First-principles data

compound & system & method & remark & result \\
\hline
pristine ruthenium (0001) substrate & surface Ru atom (bonded to H and 9 Ru, and to Si of the adsorbate; 0.1 Å above the adsorbate-free surface's top heavy atom) beside reacted SiHCl3 (split into Cl2Si (on Ru), H (on Ru) and Cl (on Ru)), adsorption density 0.99 nm⁻² & r2SCAN on r2SCAN+rVV10 geometries & other products may be lower & atoms-in-molecules (AIM) charge on Ru in the ground state -0.22 e; Bader charge of Ru with the core hole (hole charge included) -0.50 e \\
bare, unpassivated (110) RuAl & surface Ru atom (bonded to 6 Al and 4 Ru, and to F of the adsorbate; level with the adsorbate-free surface's top heavy atom) beside intact adsorbed MoF6, adsorption density 1.00 nm⁻² & r2SCAN on r2SCAN+rVV10 geometries & partly dissociated, with a bond stretched by over 18%; at best metastable, as a reacted form is lower & atoms-in-molecules (AIM) charge on Ru in the ground state -1.56 e; Bader charge of Ru with the core hole (hole charge included) -1.41 e \\
an extra Ru atom in phosphosilicate glass with one P to eight Si & charge +1, mean over cells' lowest sites & r2SCAN meta-GGA & the glass is a bond-switching model & Bader charge on the Ru atom 0.80 e; total spin magnetic moment 3 μ_B \\